According to DFT (r2SCAN), Zr3CuAl3Ge2 (P-62m) has a density of electronic states at ε_F of 0.17 per eV per atom.
According to r2SCAN+U+rVV10, ordered Cs0.5Na0.5FeI4 (P-3) has an effective mass of electrons of 13.00 m0.
At the hybrid DFT (HSE06) level, K2MnNp2Se6 (C2/m) shows a calculated E_g of 1.9 eV.
At the r2SCAN+rVV10 level, LaAcS3 (Pnma) shows an average Bader volume of La of 21.0 Å3, an average Bader volume of Ac of 23.7 Å3 and an average Bader volume of S of 29.0 Å3.
At the r2SCAN+rVV10 level, Ba3AlO (Pm-3m) shows an ε_2 at 0.5 eV excluding the intraband (Drude) term of 27, an ε_2 at 0.75 eV excluding the intraband (Drude) term of 10, an ε_2 at 1 eV excluding the intraband (Drude) term of 9.2, an ε_2 at 1.25 eV excluding the intraband (Drude) term of 9.3, an ε_2 at 1.5 eV excluding the intraband (Drude) term of 11 and an ε_2 at 2 eV excluding the intraband (Drude) term of 9.1.
According to r2SCAN+rVV10, C10H10N2O3 (P-1) has an electron effective mass m_e* along the b direction of 1.8 m0, an electron mass 16° off the ab-plane normal of 1.9 m0 and a CB effective mass m_e* at 15° from the a* direction of 5.3 m0.
At the r2SCAN+U level, Ac2MnInO6 (C2/m) shows a valence band effective density of states N_v at room temperature of 1.9e+19 per cm³, a ΔE to next VB (same spin) of 1.66 eV and an energy separation between the spin-up and spin-down valence-band maxima of 1.53 eV.
According to r2SCAN shifted to the HSE06 gap, CaReO3 (Imm2) has a calculated absorption onset energy minus bandgap of 0.01 eV, a direct absorption onset at α = 10 μm⁻¹ of 3.00 eV, an α at 589 nm (direct transitions only) of 0.00 per μm and a limiting efficiency of a 0.5-micrometre-thick solar cell based on the direct absorption spectrum of 15.3 %.